{"formula": "aqueous-phase Si–N bond scission by H3PO4 + H3O⁺ in the SiCN model cluster Si(CH3)3-NHSiH3", "case": "1 M pre-complexed etchant, +3 explicit H2O, direct reaction, no adduct formed", "xc": "LC-ωPBE-D3(BJ)/SMD//B3LYP-D4", "remark": "this method missed its lab check; the change with temperature is unreliable; ωB97M-V's Si-N barriers are far below those from measured etch rates", "log₁₀(k_TST/s⁻¹) per bond (80 °C, [preassociated etchant] = 1 M)": 8.0, "log₁₀(k_TST/s⁻¹) per bond (160 °C, [preassociated etchant] = 1 M)": 7.3}
{"formula": "nickel adatom on ruthenium (10-10)", "xc": "transition-state theory on r2SCAN+rVV10 with PBEsol's prefactor", "remark": "this method missed its lab check on barriers; the slab's magnetism may be an artefact", "k_hop per path along the easiest direction (T = 25 °C) [s⁻¹]": 810000, "k_hop per path along the easiest direction (T = 100 °C) [s⁻¹]": 1.8e+07, "k_hop per path along the easiest direction (T = 250 °C) [s⁻¹]": 6.4e+08, "k_hop per path along the easiest direction (T = 400 °C) [s⁻¹]": 4.6e+09}